crystal & space group & case & theory & remark & result \\
\hline
MnTiF6 & Fm-3m & +1% uniaxial strain along [111] & GGA-PBEsol & - & highest spin moment of any atom 4.306 μ_B; ΔE vs. the undeformed cell 0.200 meV/atom; tension-positive uniaxial stress 0.419 GPa \\
CeRbS$_2$ & No. 166 & +2.4% uniaxial strain along [1-100] & optB86b-vdW & - & highest spin moment of any atom 0.961 μ_B; ΔE vs. the undeformed cell 2.908 meV/atom; tension-positive uniaxial stress 1.449 GPa \\
Cl$_6$Cs$_2$Pu & No. 164 & +2.4% biaxial strain in the (11-20) plane & HSE & - & highest spin moment of any atom 4.246 μ_B \\
Fe$_2$GaV & No. 123 & on the lattice of VGaRu2 & DFT-LDA & - & highest spin moment of any atom 0.000 μ_B \\
PtNi3O6 & R3 & +2% biaxial strain in the (0001) plane & AM05 & - & highest spin moment of any atom 1.250 μ_B \\
F$_6$SrV & No. 166 & +2% biaxial strain in the (11-20) plane & PBEsol+U & - & highest spin moment of any atom 0.972 μ_B \\
K2CoF2Br2 & C2/m & - & PBEsol+SOC & - & highest spin moment of any atom 2.538 μ_B; largest absolute orbital contribution to an atom's magnetic moment 0.191 μ_B \\
Ni2TaPO7 & Cm & - & HISS & not the ground state & highest spin moment of any atom 1.785 μ_B \\
KGdTe2 & R-3m & -0.8% uniaxial strain along [0001] & r²SCAN & - & highest spin moment of any atom 7.058 μ_B; ΔE vs. the undeformed cell 0.268 meV/atom; tension-positive uniaxial stress -0.295 GPa \\
MgV2I6 & C2/m & - & optPBE-vdW & - & highest spin moment of any atom 2.642 μ_B \\
Cu$_3$O$_4$Sr & No. 65 & -1.5% uniaxial strain along [010] & HSE & doubtful & highest spin moment of any atom 0.649 μ_B \\
F$_6$Li$_2$MoNa & No. 148 & -3% uniaxial strain along [0001] & TASK & - & highest spin moment of any atom 2.709 μ_B \\